{"compound": "BeI12Sm6", "space_group": "#148", "method": "hybrid DFT (HSE06)", "remark": "4f levels left out", "computed E_g^dir [eV]": 0.81}
{"compound": "B8BaCrLi3P16Re3", "space_group": "#160", "system": "temperature: 300", "method": "Boltzmann equation in PET-MAD, on a structure that the potential relaxed and DFT didn't", "mean phonon thermal conductivity κ_ph at 300 K from the Peierls-Boltzmann equation with a learned interatomic potential [W/(m K)]": 1.43, "lattice contribution to the thermal conductivity at 300 K, maximum over all directions (Boltzmann transport, machine-learnt potential) [W/(m K)]": 1.92, "smallest principal value of the MLIP-based BTE lattice thermal conductivity tensor at 300 K [W/(m K)]": 0.45, "lattice thermal conductivity anisotropy ratio κ_max/κ_min at 300 K (BTE, machine-learned potential)": 4.30, "mean lattice contribution to the thermal conductivity at 300 K with all elements monoisotopic (Boltzmann equation, machine-learnt potential) [W/(m K)]": 1.50, "mean ratio of phonon linewidth to phonon frequency at 300 K from the Boltzmann equation with MLIP force constants [%]": 5.15}
{"compound": "Hg3O12Ta4", "space_group": "#160", "method": "DFT (r2SCAN)", "E_f [eV per atom]": -2.32}
{"compound": "Ga2AlAs3", "space_group": "I-4m2", "method": "hybrid DFT (HSE06)", "magnetic moment [μB per atom]": 0.00}
{"compound": "Tl3HfS2", "space_group": "R3m", "method": "r²SCAN+rVV10", "hyperbolic window width ΔE [eV]": 0.19, "C*": 17, "L* value": 81, "colour coordinate a*": 2, "colour coordinate b*": 17, "minimum plasma frequency over polarization directions [eV]": 1.79}
{"compound": "CoMg15O16", "space_group": "#123", "method": "r²SCAN+U", "bulk modulus B_0 [GPa]": 168}
{"compound": "Ga2OSe2", "space_group": "#36", "method": "r²SCAN+rVV10", "ρ [g/cc]": 4.85, "signed distance to the hull of all other phases (positive above) [meV/atom]": 160, "crystal binding energy relative to isolated atoms [eV per atom]": 3.88}
{"compound": "AgAsGa2S2", "space_group": "#115", "system": "bands: hse06, direction: fastest, kelvin: 300, field: 100, length: 50, height: 0.77", "method": "ensemble Monte Carlo (on r²SCAN's valleys corrected by HSE06, with an input set by hand)", "remark": "with an input chosen by hand", "mean electron velocity over the first 50 nm of travel (E = 100 kV/cm) [10⁷ cm/s]": 3.52, "μ_e along the field (Monte Carlo) [cm²/Vs]": 1500}